Simulation summary

We ran PBEsol on Ti4InP3 in P63/mmc, hexagonal and found that its second-order elastic constant C33 is 190.0 GPa, its second-order elastic constant C44 is 102.5 GPa, its isotropic Poisson ratio (VRH) is 0.254, its polycrystalline P-wave velocity is 6.559 km s⁻¹, its transverse elastic wave velocity in the polycrystal is 3.768 km s⁻¹ and its θD^el is 490.9 K.

When HfVO4 in P-421m, tetragonal is calculated with PBEsol, the N(E) within ~0.4 eV of EF is 0.352 states/eV per atom, the spin polarization around the Fermi energy is 96.67 % and the maximum local spin moment is 0.984 μB.

We ran PBEsol on Al2AgCu4 in R3m, rhombohedral and found that its atomic volume is 13.3 Å3/atom.

When Sr4Ga6O12S in I-43m is calculated with DD-r2SCANH, the computed energy gap is 5.24 eV.

We ran PET-OMat-S (machine-learned potential) on EuPd5 in P6/mmm, hexagonal ((0001)-plane biaxial strain: +1%, cell clamped out of plane) and found that its total energy per atom referenced to zero strain is 2.782 meV atom⁻¹ and its average in-plane stress (tensile positive) is 2.315 GPa.

When Bi4Se3 in R-3m, rhombohedral (in the Bi4Te3 lattice) is calculated with PBEsol, the mean nearest-neighbor separation is 3.002 Å and the avg. 1NN shell distance (Se site) is 3.041 Å.

When V2Rh2In in I4/mmm, tetragonal is calculated with MACE-MPA-0 (machine-learned potential), the atomic volume is 15.1 Å3/atom.

We ran HSE06+D3(BJ) on ordered Mo0.5W0.5NbSe4 in Pmm2, orthorhombic and found that its computed energy gap is 0.00 eV.

We ran HSE06 on Ba2CaSeO6 in Fm-3m and found that its atomic volume is 13.7 Å3/atom.

We ran SevenNet-0 (machine-learned potential) on Ce2N2Cl5 in Cmmm and found that its bulk elastic modulus is 22 GPa.

When Zr3Se in Cmcm (+4.5% uniaxial strain along [010]) is calculated with r2SCAN-L, the N(E) within ~0.2 eV of EF is 0.769 states/eV per atom.

When Ta5Nb2 in I4/mmm, tetragonal is calculated with revTPSS, the N(E) within ~0.2 eV of EF is 1.376 states/eV per atom.

We ran r2SCAN+rVV10 on V2GaC in P63/mmc (-1% uniaxial strain along [1-100]) and found that its atomic volume is 11.6 Å3/atom.

We ran MS-B86bl on CdHgGe2P3As in P1 and found that its median optical transition energy is 3.290 eV.

When Nb3Cu in P4/nmm, tetragonal is calculated with HSE12, the atomic volume is 16.5 Å3/atom.

When L12 TiPd3 in Pm-3m (-3% biaxial strain in the (111) plane, other dimensions held) is calculated with PBEsol, the N(E) within ~0.2 eV of EF is 0.472 states/eV per atom, the Fermi velocity averaged over the Fermi surface is 2.328 10⁵ m/s, the total energy per atom referenced to zero strain is 46.23 meV atom⁻¹ and the average in-plane stress (tensile positive) is -18.35 GPa.

When AgCdPS4 in I-4, tetragonal is calculated with SevenNet-0 (machine-learned potential), the G_VRH is 7.46 GPa, the Hill Young's modulus EH is 20.23 GPa, the second-order elastic constant C11 is 28.27 GPa, the second-order elastic constant C12 is 16.05 GPa, the second-order elastic constant C13 is 24.65 GPa and the second-order elastic constant C33 is 40.11 GPa.

We ran mBEEF on La6GeBi2 in Amm2, orthorhombic and found that its N(E) within ~0.2 eV of EF is 1.049 states/eV per atom.

We ran PBEsol on ordered Ge0.5Si0.5O2 in P-421m, tetragonal (-0.8% (100) biaxial strain) and found that its atomic volume is 8.6 Å3/atom.

When Sr2HgAsSb in Cmc21, orthorhombic (-0.5% (001) biaxial strain) is calculated with evGW0@r2SCAN, the computed energy gap is 0.36 eV.

When Mg2CdSe2Te in Cmc21, orthorhombic is calculated with PET-MAD-S 1.6 (machine-learned potential), the atomic volume is 29.3 Å3/atom.

We ran r2SCAN on ordered NiMoSi1.5Ge0.5 in P4mm, tetragonal and found that its N(E) within ~0.2 eV of EF is 0.681 states/eV per atom.

We ran PET-OMat-S (machine-learned potential) on Sr3Si2SnGe in Imm2 (remark: without LO-TO splitting) and found that its highest-frequency Γ mode without LO–TO splitting is 367 1/cm.

When TaP in I41md, tetragonal ((100)-plane biaxial strain: +3%, cell clamped out of plane) is calculated with r2SCAN, the total energy per atom referenced to zero strain is 39.05 meV atom⁻¹ and the average in-plane stress (tensile positive) is 12.60 GPa.